Q: What does MACE-MPA-0 (machine-learned potential) give for η-AuSn4 (space group Ccce) (+0.5% biaxial strain in the (001) plane)?
A: The strain energy is 0.282 meV atom⁻¹ and the mean in-plane stress (negative in compression) is 0.341 GPa.

Q: What does PET-OMAD-S (machine-learned potential) give for Ge₂SiN₄ (space group Pm) (uniaxial [010] strain of +2%, laterally clamped)?
A: The strain energy is 5.938 meV atom⁻¹ and the σ (uniaxial, tension positive) is 8.067 GPa.

Q: What does GFN1-xTB (tight binding) give for Al₂PAs (space group P4̄m2) (applied [100]–[001] shear of +1.8%)?
A: The strain energy is 0.944 meV atom⁻¹ and the shear stress component is 0.780 GPa.

Task: estimate the MACE-MPA-0+D3(BJ) (machine-learned potential) result for TiSiO₄ (space group P6₃mc) (-0.5% isotropic strain within the (0001) plane).
Answer: strain energy 0.473 meV atom⁻¹ and mean in-plane stress (negative in compression) -0.727 GPa

Task: estimate the PET-OMat-S (machine-learned potential) result for C14 Laves phase Fe₂Ti (space group P6₃/mmc) (ε_biax = -2.4% in the (0001) plane, all other strains zero).
Answer: strain energy 11.83 meV atom⁻¹ and mean in-plane stress (negative in compression) -6.753 GPa

Q: What does DFT (PBE) give for 2H-Ge (+0.75% isotropic strain within the (0001) plane)?
A: The strain energy is 0.972 meV atom⁻¹ and the mean in-plane stress (negative in compression) is 0.974 GPa.

Task: estimate the DFT (PBE) result for the Pb-Sn compound PbSn (space group R3̄m) (ε_biax = +3% in the (101̄0) plane, all other strains zero) (remark: doubtful).
Answer: strain energy 13.09 meV atom⁻¹

Q: What does GFN1-xTB (tight binding) give for a sheet of C (biaxial in-plane strain ε = -1.2%)?
A: The strain energy is 11.71 meV atom⁻¹ and the mean normal membrane stress (tension positive) is -6.159 N/m.

Q: What does PET-OMat-S (machine-learned potential) give for PdMnSbBi (space group P3m1) (+0.75% biaxial strain in the (0001) plane)?
A: The strain energy is 0.649 meV atom⁻¹ and the mean in-plane stress (negative in compression) is 0.621 GPa.

Q: What does DFT (PBE) give for CsCl-type RbBr (space group Pm3̄m) (uniaxially strained by +2.25% along [110])?
A: The strain energy is 0.755 meV atom⁻¹ and the σ (uniaxial, tension positive) is 0.285 GPa.

Task: estimate the bond-order (force field) result for Cd₂SeTe (space group P3m1) (ε_biax = +3% in the (0001) plane, all other strains zero).
Answer: strain energy 17.14 meV atom⁻¹ and mean in-plane stress (negative in compression) 2.758 GPa

Q: What does PET-OMat-S (machine-learned potential) give for Zn₆SeS₂Te₃ (space group P31m) (-0.8% isotropic strain within the (0001) plane)?
A: The strain energy is 1.106 meV atom⁻¹ and the mean in-plane stress (negative in compression) is -0.885 GPa.